First-principles data

r2SCAN gives a (11-20)-oriented rhombohedral ScGaZnO4 surface in R3m, No. 160 (8.2 Å thick) an E_vac − E_CBM of 3.00 eV. rev-vdW-DF2 gives an isolated sheet of trigonal MoSSe in P3m1, No. 156 (number of layers: 4) (remark: doubtful) an E_vac − E_CBM of 5.98 eV. PBEsol predicts that a (10-10)-oriented 2H-germanium carbide surface (14.0 Å film with H-terminated surfaces) has an E_vac − E_CBM of 1.90 eV. LDA gives the (100) surface of Sr2ScVO6 in I4/m (5.5 Å film) an E_vac − E_CBM of 3.60 eV. PBE gives a (110)-oriented chalcopyrite magnesium silicon nitride surface in I-42d, No. 122 (4.9 Å thick) an E_vac − E_CBM of 3.06 eV. PBE gives a (11-20)-oriented trigonal Ga2NAs surface in P3m1, No. 156 (3.6 Å thick) an E_vac − E_CBM of 3.27 eV. PBE0@PBE predicts that the (0001) surface of alpha-quartz SiO2 in P3221 (7.3 Å film) has an E_vac − E_CBM of 3.80 eV. Experimentally, SiO2 (amorphous) has an electron affinity of 0.9 eV (298 K). PBE+D3(BJ) gives a sheet of W2Se3Te in C2/m (1 layer) (remark: doubtful) an E_vac − E_CBM of 3.26 eV.